Simulation summary

## amorphous InGaZnO₄, Zn atom (bonded to 4 O; to 5 O without the defect; 2.26 Å from the defect) at an O vacancy holding one H (charge +1; as H on metal; the missing O was bonded to 2 In and 1 Zn; nearest metals In at 2.1 Å, In at 2.1 Å, Zn at 2.3 Å, Ga at 2.9 Å and Zn at 3.1 Å)
HSE06 on r2SCAN geometries results
remark: such values missed their lab check; a learned potential made the glass; the structure isn't a minimum in HSE06
⁶⁷Zn quadrupole coupling C_Q (eQV_zz/h): -21.1 MHz